crystal & case & theory & remark & result \\
\hline
Al single atom on free-standing 1L h-BN with a four-atom vacancy cluster (one N plus three neighbours) whose 6 rim atoms are substituted by O & - & rev-vdW-DF2 on r2SCAN+rVV10 geometries & not checked against measurements & cross-layer diffusion barrier starting at the landing site 0.52 eV \\
single Hf atom on unsupported 1H-phase MoS2 monolayer with one substitutional O at an upper-face S site & - & r2SCAN+rVV10 & not checked against measurements; from below, a trap on the path costs more to leave; assumes that the spin changes freely & energy barrier for penetration through the sheet from above, measured from the landing site 2.77 eV; permeation barrier through the sheet from the lower side, relative to the adsorption site where the atom lands 1.09 eV \\
one Rh atom on free-standing monolayer 1H-TaS2 with one S vacancy in the upper face & - & rev-vdW-DF2 & not checked against measurements & energy barrier for penetration through the sheet from above, measured from the landing site 2.06 eV; permeation barrier through the sheet from the lower side, relative to the adsorption site where the atom lands 2.10 eV \\
single Cs atom on freestanding graphene with a divacancy whose 4 edge carbons each bind a single H & - & rev-vdW-DF2 on r2SCAN+rVV10 geometries & not checked against measurements & cross-layer diffusion barrier starting at the landing site 7.62 eV \\
single Cu atom on freestanding 1H-MoSe2 monolayer with an Se divacancy formed by removing the top and bottom Se atoms of one column & - & r2SCAN+rVV10 & not checked against measurements & cross-layer diffusion barrier starting at the landing site 2.00 eV \\
single Bi atom on suspended single-layer 1T-PtS2 with one V_S in the top face & - & HSE06+rVV10 on r2SCAN+rVV10 geometries & not checked against measurements; may not be converged & energy barrier for penetration through the sheet from above, measured from the landing site 3.29 eV; permeation barrier through the sheet from the lower side, relative to the adsorption site where the atom lands 1.54 eV \\
one Cr atom on free-standing monolayer 1H-NbS2 with one S vacancy in the upper face & - & RPBE on rev-vdW-DF2 geometries & not checked against measurements; assumes that the spin changes freely & energy barrier for penetration through the sheet from above, measured from the landing site 1.96 eV; permeation barrier through the sheet from the lower side, relative to the adsorption site where the atom lands 1.95 eV \\
single Cr atom on suspended single-layer 1T-TiS2 with one V_S in the top face & - & rev-vdW-DF2 on r2SCAN+rVV10 geometries & not checked against measurements; assumes that the spin changes freely & energy barrier for penetration through the sheet from above, measured from the landing site 0.95 eV; permeation barrier through the sheet from the lower side, relative to the adsorption site where the atom lands 1.48 eV \\
single Y atom on unsupported 1H-phase TaS2 monolayer with one substitutional O at an upper-face S site & - & r2SCAN+rVV10 on rev-vdW-DF2 geometries & not checked against measurements; noisy, as this method makes the sheet falsely magnetic & energy barrier for penetration through the sheet from above, measured from the landing site 4.47 eV; permeation barrier through the sheet from the lower side, relative to the adsorption site where the atom lands 3.88 eV \\
one Sc atom on suspended single-layer 1H-WS2 with two adjacent S2 double vacancies, each an empty column & - & r2SCAN+rVV10 & not checked against measurements & cross-layer diffusion barrier starting at the landing site 3.04 eV \\
isolated Co atom on unsupported graphene with a 21.8° tilt GB made up of five- and seven-membered rings & - & r2SCAN+rVV10 & not checked against measurements; assumes that the spin changes freely & cross-layer diffusion barrier starting at the landing site 3.93 eV \\
one Li atom on free-standing graphene with a four-atom vacancy (one C plus its three nearest neighbours removed) whose 6 rim atoms each carry one H & - & HSE06+rVV10 on r2SCAN+rVV10 geometries & not checked against measurements & cross-layer diffusion barrier starting at the landing site 0.73 eV \\
single Au atom on freestanding pristine monolayer GaS & - & rev-vdW-DF2 on r2SCAN+rVV10 geometries & not checked against measurements; a trap on the path costs more to leave & cross-layer diffusion barrier starting at the landing site 1.13 eV \\
lone potassium atom on a free-standing one-layer GaS membrane with one missing S atom in the top face & - & r2SCAN+rVV10 & not checked against measurements; may not be converged & energy barrier for penetration through the sheet from above, measured from the landing site 3.82 eV; permeation barrier through the sheet from the lower side, relative to the adsorption site where the atom lands 3.89 eV \\
Si/h-BN (one atom on a free-standing monolayer with a single N vacancy) & the relaxed defect's two sides differ, and one is called the upper & RPBE-D3(0) on r2SCAN+rVV10 geometries & r2SCAN+rVV10 missed the one such barrier measured; only between two bound sites, not for getting free; leaving the opening costs more; partly strain, at r2SCAN+rVV10's lattice constant & barrier to pass through the sheet from where it lands (from above) 2.99 eV; barrier to pass through the sheet from where it lands (from below) 2.98 eV \\
single Sb adatom on free-standing monolayer h-BN containing a B monovacancy with its 3 edge atoms substituted by O & - & r2SCAN+rVV10 & not checked against measurements; assumes that the spin changes freely & cross-layer diffusion barrier starting at the landing site 5.35 eV \\